Computed values

| compound | symmetry | functional | result |
|---|---|---|---|
| rhombohedral KLuO₂ (101̄7) surface | #166 | DFT (r2SCAN) | surface energy 0.79 J/m2 |
| cubic zinc hexafluorostannate | #225 | DFT (r2SCAN) | energy of formation -2.67 eV/atom |